Computed values

[r2SCAN+rVV10] CuGaTeS (Cc): density = 5.45 g/cm³, energy above competing phases = 37 meV/atom, cohesive energy = 3.67 eV/atom
[DFT-r2SCAN] Hf3Co2Au3 (P-62m): density = 15.32 g/cm³, energy above competing phases = 16 meV/atom, cohesive energy = 5.33 eV/atom, states at Fermi level = 0.50 per eV per atom
[DFT-r2SCAN] Ca7FeNb8F48 (P-1): density = 2.99 g/cm³, energy above competing phases = 42 meV/atom, cohesive energy = 5.30 eV/atom
[DFT-r2SCAN] Rb₂Sn₃O₇ (Pnma): density = 5.97 g/cm³, energy above competing phases = -38 meV/atom, cohesive energy = 4.45 eV/atom
[DFT-r2SCAN] MnAl₂Si (P4₂nm): density = 3.85 g/cm³, energy above competing phases = 132 meV/atom, cohesive energy = 3.88 eV/atom
[DFT-r2SCAN] Ni₃IrGe₄ (Pm): density = 9.82 g/cm³, energy above competing phases = 8 meV/atom, cohesive energy = 4.87 eV/atom, states at Fermi level = 0.28 per eV per atom
[DFT-r2SCAN] V-phase Sc₂AlSi₂: density = 3.32 g/cm³, energy above competing phases = -25 meV/atom, cohesive energy = 4.94 eV/atom, states at Fermi level = 0.31 per eV per atom
[DFT-r2SCAN] ErTa₃C₄ (Cmmm): density = 13.25 g/cm³, energy above competing phases = 4 meV/atom, states at Fermi level = 0.27 per eV per atom
[DFT-r2SCAN] KVOF4 (P21/c): density = 3.00 g/cm³, energy above competing phases = -65 meV/atom, cohesive energy = 4.74 eV/atom
[r2SCAN+rVV10] AgCuZnSnTe4 (I-4): density = 6.03 g/cm³, energy above competing phases = 26 meV/atom, cohesive energy = 3.04 eV/atom
[DFT-r2SCAN] Bi₄Ge₅IrO₁₈ (Pm): density = 6.73 g/cm³, cohesive energy = 4.54 eV/atom
[r2SCAN+rVV10] Sr₂AuSb (Fm3̄m): density = 6.82 g/cm³, energy above competing phases = 16 meV/atom, cohesive energy = 3.68 eV/atom